Crystal, Space group, System, Functional, Remark, Formation energy E_f [eV]
TaNbW6, Cmmm, "neutral C interstitial, 32-atom simulation cell, with respect to the elemental phases", r2SCAN, -, 1.05
GaBPSb, P3m1, "neutral Sb vacancy, 36-atom simulation cell, with respect to the elemental phases", TM, doubtful: it includes the strain energy of another functional's geometry, 4.04